Computed values

r2SCAN gives the (010) surface of CaRh2B2 (space group Fddd) (9.2 Å film) a density of states within about 0.2 eV of the Fermi energy of 0.360 states/eV per atom.
rMS-RPBEl predicts that Zr2NbIn(110) (space group P4/mmm, No. 123) (slab thickness = 7.5 Å) has a density of states within about 0.2 eV of the Fermi energy of 1.167 states/eV per atom.